Simulation summary

Compound, Symmetry, Method, Effective mass of electrons [mₑ]
BeTe, F-43m, r²SCAN, 0.38